Computed values

| Formula | Space group | System | Theory | Remark | Result |
|---|---|---|---|---|---|
| In2BAl2N5 | I-4m2 | - | PET-OMAD-S (machine-learned potential) | - | lowest zone-center optical phonon frequency (negative if imaginary) -214.3 cm-1 |
| Ti<sub>2</sub>InAl | P4/mmm | +0.8% isotropic strain within the (100) plane | HSE06 hybrid DFT | - | V/N 17.6 A^3/atom |
| CuBC<sub>4</sub>N<sub>4</sub> | P-43m | - | DFT (PBEsol) | - | V/N 15.5 A^3/atom |
| Li4OBr2 | I4/mmm | -1% biaxial strain in the (110) plane | r2SCAN meta-GGA | doubtful | directionally averaged hole effective mass (harmonic mean) 1.845 m₀ |
| SbIn<sub>3</sub>S<sub>4</sub>Te<sub>2</sub> | Cm | - | M08-HX | - | calculated band-gap energy 4.45 eV |
| Sr3MgFe2O9 | P-3m1 | -3% biaxial strain in the (0001) plane | MACE-MPA-0 (machine-learned potential) | - | V/N 11.6 A^3/atom |
| Mn<sub>4</sub>SnSb<sub>3</sub> | P-6m2 | ++− spin pattern | mBEEF | - | largest single-site spin moment (m<sub>max</sub>) 3.379 μB |
| Hf4Ru3Co | Pmmm | +1% biaxial strain in the (001) plane | WC | - | magnetization M 0.07 μ_B/atom |
| Ta<sub>3</sub>Cu<sub>5</sub> | P4/mmm | +2.4% (001) biaxial strain, out-of-plane dimension fixed | r2SCAN meta-GGA | doubtful | strain energy 18.88 meV per atom |
| C<sub>10</sub>H<sub>8</sub>P<sub>3</sub>O<sub>6</sub>V | C2 | - | N12 | doubtful | directionally averaged hole effective mass (harmonic mean) 5.276 m₀ |
| MoPt<sub>3</sub>Te<sub>8</sub> | C2/m | - | BEEF-vdW | doubtful: it includes the strain energy of another functional's geometry | ΔE<sub>f</sub> -0.21 eV per atom |
| Zr<sub>4</sub>S<sub>6</sub>SeTe | P3m1 | constrained to the Pt<sub>4</sub>S<sub>6</sub>SeTe lattice | LAK | - | density of electronic states g(E) within roughly 0.4 eV on either side of the Fermi level 0.199 states/eV per atom |